Simulation summary

| compound | system | theory | shortest S(adsorbate)-Ir(surface) bond length [angstrom] | maximum adsorption-induced S–H bond length change [angstrom] |
|---|---|---|---|---|
| EtSH adsorbed on Ir(111), with a quarter layer of O in fcc hollows (2×2) | coverage 0.98 per nm², intact | r²SCAN+rVV10 | 2.32 | 0.010 |